Calculated properties

Crystal	Space group	Method	Remark	ΔH_f [eV atom⁻¹]
W2V2CN	I-4m2	SevenNet-l3i5 (machine-learned potential)	-	-0.3
InRuZr2	P4/mmm	revTPSS	doubtful: it includes the strain energy of another functional's geometry	-0.4
RuGe2	C2/m	PBEsol	-	-0.3
W2Nb2C3	R3m	PBEsol	-	-0.3
Sr2Ba2AsSe2I	P2/m	rev-vdW-DF2	-	-1.8
AuSr2O2Br	R-3m	MACE-MPA-0 (machine-learned potential)	-	-2.1
Zr3Ru6SnGe2	Immm	r²SCAN	-	-0.7
Hg2ZnTe3	Imm2	r²SCAN+SOC	doubtful: it includes the strain energy of another functional's geometry	-0.3
Hf2Zr3MoN6	P-62m	r²SCAN	-	-1.6
LiNi5	P4/mmm	PET-OMat-S (machine-learned potential)	-	0.0
Ta4GeSi7	Pmm2	PBEsol	-	-0.5
Mg2YSnN	P4/mmm	r²SCAN	-	-0.9
HfY2N3	I4/mmm	MACE-MPA-0 (machine-learned potential)	-	-1.8
Al10TaW	P312	HSE06	-	-0.2
HgRuSr2O6	C2/m	MACE-MPA-0 (machine-learned potential)	-	-1.7
Pb2Zn4S5Se	R3m	HSE06	-	-0.7
Ga2Cd3MgCa6	I4mm	r²SCAN+D3(BJ)	-	-0.4
Ti2NbMg	P4/mmm	WC	-	0.1
Ti2InN	R3m	LAK	doubtful: it includes the strain energy of another functional's geometry	-1.1
InZn2AgO4	I-42m	LDA	-	-1.5
RbAlSbH	P3m1	WC	-	-0.4
Au2Pb5O8	I4/mmm	WC	-	-0.8
SrAgBi	I41md	PBEsol	-	-0.5
SnSr2S3Se	Ama2	r²SCAN+rVV10	-	-1.7
SrIrAs	P63/mmc	PBEsol	-	-0.7
PdIr2Y3	P4/mmm	r²SCAN+D3(BJ)-ATM	-	-0.9
Zn2PdLaCa	Imm2	r²SCAN+SOC	-	-0.5
AgZrMg4	P4/mmm	TM	-	-0.1
CaRaSe2	R-3m	r²SCAN+SOC	-	-2.2
CoNaF6	R-3	r²SCAN	-	-2.0
IrCoHf2Zr2Si4	C222	r²SCAN	-	-0.6
Pd2InGa	P4/mmm	HSE06	-	-0.7